Simulation summary

Formula; Space group; System; Method; Remark; Result
SrRhO4; C2/c; -; LDA; -; net moment 0.3 μB/atom
Y2IrNi; Fm-3m; (110) surface, 7.1 Å film; r2SCAN; -; density of states within about 0.2 eV of the Fermi level 0.664 states/eV per atom
CrTa₅ (100); C2/m; 9.7 Å film; PBEsol; -; work function 4.0 eV
Fe5Al4Si; P4/mmm; (110) surface, 8.0 Å film; PBEsol; -; surface energy 2.3 J/m2
ordered Si₀.₈₇₅Ge₀.₁₂₅; Cm; -; PBEsol; -; calculated band gap 0.3 eV
ordered In₀.₅Al₀.₅P₀.₂₅As₀.₇₅; P-4m2; Se replacing P, 1 in 4; LDA; -; "calculated widest gap near the Fermi level 0.578 eV; calculated gap between filled and empty levels 0.000 eV"
Au₄Cd₃MgBa₃; Cm; -; PBEsol; -; energy of formation -0.5 eV/atom
Sn2CdPb2SeTe4; Amm2; -; PET-OMAD-S (machine-learned potential); doubtful: the cell and its end members may not have kept one structure; energy of mixing from Sn2Pb3SeTe4 and Sn2Cd3SeTe4 in the I4/mmm structure 8.004 meV/atom
Pd₈PtSr₃; C2/m; Ag replacing Pd (7-fold site), 1 in 24; PBEsol; -; density of states within about 0.4 eV of the Fermi level 0.619 states/eV per atom
Pb2SeTe; R3m; Sb substituting for Se, 1 in 7; r2SCAN; -; substitution energy 1.8 eV
AuPt₂Ca₃ (100); Cmmm; 7.4 Å film; r2SCAN; -; work function 3.0 eV
IrPt2Sn4; R-3m; (10-11) surface, 10.9 Å film; PBEsol; -; surface energy 1.0 J/m2